Simulation summary

Compound & Space group & System & Method & Result \\
\hline
LuNi$_x$Fe$_{1-x}$O$_3$ (x = 0.5) & Pnma, orthorhombic & statistically disordered mixed crystal & r²SCAN+U & average magnitude of the local Fe spin moment (atomic spheres) 3.82 μB; average magnitude of the local Ni spin moment (atomic spheres) 1.34 μB; average magnitude of the local O spin moment (atomic spheres) 0.08 μB \\
WO$_2$F$_2$ & Cc, monoclinic & - & r²SCAN+rVV10 & E$_{exf}$ per unit area 24.5 meV/Å^2; energy cost per atom of exfoliating a layer 73 meV per atom; monolayer IP 9.14 eV \\